Simulation summary

Formula & Case & Functional & Remark & Forward barrier from the adsorbed state [eV] & Relative TS energy (separated reactants = 0) [eV] & Backward barrier [eV] \\
\hline
silicon (100) surface in the 2×1 reconstruction with one hydrogen atom at each end of every dimer & etch step (*Si)2(*SiH)SnF + HF(g) → (*Si)(*SiH)SnF2 + *SiH (HF breaking the Sn-Si back bond; Sn in place of the reacting Si atom), 1.18 nm² surface cell & HSE06-D3(BJ)//r²SCAN+rVV10 & r2SCAN+rVV10 missed its lab check on barriers & 1.75 & 1.19 & 1.03 \\